Calculated properties

According to HSE06, LaBiO3 (R-3) has a magnetic moment per atom of 0.00 μ_B/atom.

According to r2SCAN+D4, TeO₂ (No. 19) has a magnetic moment per atom of 0.00 μ_B/atom.

According to perturbation theory (r2SCAN), BiCdI2 (P-3m1) (temperature: 600, bands: hse06, carriers: electrons, doping: 19) has an electronic dielectric constant supplied to AMSET of 8.1.

According to r²SCAN, Sc₄Hf₃O₁₂ (No. 2) has a bulk modulus of 197 GPa.